When a gallium(III) selenide (010) [Cc]/DyNiSb(110) [F$\bar{4}$3m] heterostructure is calculated with r2SCAN+rVV10 with HSE06 band edges (remark: 4f levels left out), the valence offset (film less substrate) is -1.08 eV and the conduction offset (film less substrate) is 0.545 eV.
We ran r2SCAN+rVV10 with HSE06 band edges on a ruthenium monosilicide (100) [P2$_{1}$3]/RuAl$_{2}$(111) [Fddd] heterostructure and found that its valence offset (film less substrate) is -0.554 eV and its conduction offset (film less substrate) is -0.452 eV.
We ran r2SCAN+rVV10 with HSE06 band edges on P63/mmc CuScO2(11-22) on I-42d AgAlS2(101), fit 2 and found that its valence offset (film less substrate) is -0.269 eV and its conduction offset (film less substrate) is 0.192 eV.
We ran r2SCAN+rVV10 with HSE06 band edges on a TlAgTe(001) [Pnma]/tungsten diselenide (0001) [P6$_{3}$/mmc] heterostructure and found that its valence offset (film less substrate) is 0.525 eV and its conduction offset (film less substrate) is -0.0110 eV.
When a Ba$_{2}$TiSi$_{2}$O$_{8}$(100) [P4bm]/molybdenum diselenide (0001) [P6$_{3}$/mmc] heterostructure is calculated with r2SCAN+rVV10 with HSE06 band edges, the valence offset (film less substrate) is -2.58 eV and the conduction offset (film less substrate) is 1.88 eV.
When a lithium oxide (111) [Fm$\bar{3}$m]/niobium pentoxide (100) [C2/c] heterostructure is calculated with r2SCAN+rVV10 with HSE06 band edges, the valence offset (film less substrate) is 0.664 eV and the conduction offset (film less substrate) is 3.22 eV.
We ran r2SCAN+rVV10 with HSE06 band edges on a zinc oxide (11$\bar{2}$0) [P6$_{3}$mc]/gallium phosphide (100) [F$\bar{4}$3m] heterostructure and found that its valence offset (film less substrate) is -1.46 eV and its conduction offset (film less substrate) is -1.15 eV.
When P-4m2 AlInAs2(112) [zincblende (110)] on I4/mmm Bi2O2Se(103) is calculated with r2SCAN+rVV10 with HSE06 band edges, the valence offset (film less substrate) is 0.531 eV and the conduction offset (film less substrate) is 0.980 eV.